We ran r²SCAN on cubic MgRuRhSn in F-43m and found that its states at the Fermi level per eV per atom of its element (Ru 4d) is 0.61, its states at the Fermi level per eV per atom of its element (Rh 4d) is 0.26, its states at the Fermi level per eV per atom of its element (Sn 5s) is 0.025 and its states at the Fermi level per eV per atom of its element (Sn 5p) is 0.16.

We ran r²SCAN on orthorhombic Fe3RhPt4 in Pmma and found that its states at the Fermi level per eV per atom of its element (Fe 3d) is 0.48, its states at the Fermi level per eV per atom of its element (Rh 4d) is 1.10 and its states at the Fermi level per eV per atom of its element (Pt 5d) is 0.40.

When tetragonal Ba2ZnGa3Al4 in P-4m2 is calculated with r²SCAN, the states at the Fermi level per eV per atom of its element (Ba 5d) is 0.24, the states at the Fermi level per eV per atom of its element (Zn 3d) is 0.008, the states at the Fermi level per eV per atom of its element (Ga 4s) is 0.024, the states at the Fermi level per eV per atom of its element (Ga 4p) is 0.22 and the states at the Fermi level per eV per atom of its element (Al 3p) is 0.20.

When SrCu2GaSi in Imm2 is calculated with r²SCAN, the states at the Fermi level per eV per atom of its element (Sr 4d) is 0.50, the states at the Fermi level per eV per atom of its element (Cu 3d) is 0.089, the states at the Fermi level per eV per atom of its element (Ga 4s) is 0.055, the states at the Fermi level per eV per atom of its element (Ga 4p) is 0.28 and the states at the Fermi level per eV per atom of its element (Si 3p) is 0.35.

We ran r²SCAN+rVV10 on tetragonal Ag2BiSbTe4 in I-4m2 and found that its states at the Fermi level per eV per atom of its element (Te 5p) is 0.18.

When tetragonal ordered Mg3In0.8Ga0.2 in P4/mmm is calculated with r²SCAN, the states at the Fermi level per eV per atom of its element (In 5s) is 0.063, the states at the Fermi level per eV per atom of its element (In 5p) is 0.68, the states at the Fermi level per eV per atom of its element (Ga 4s) is 0.058 and the states at the Fermi level per eV per atom of its element (Ga 4p) is 0.69.

We ran r²SCAN+rVV10 on orthorhombic Sr2PdAs3 in Fmmm and found that its states at the Fermi level per eV per atom of its element (Sr 4d) is 0.26, its states at the Fermi level per eV per atom of its element (Pd 4d) is 0.29, its states at the Fermi level per eV per atom of its element (As 4s) is 0.025 and its states at the Fermi level per eV per atom of its element (As 4p) is 0.48.

We ran r²SCAN on Hf3InB in Pm-3m and found that its states at the Fermi level per eV per atom of its element (Hf 5d) is 0.70, its states at the Fermi level per eV per atom of its element (In 5s) is 0.00, its states at the Fermi level per eV per atom of its element (In 5p) is 0.014 and its states at the Fermi level per eV per atom of its element (B 2p) is 0.080.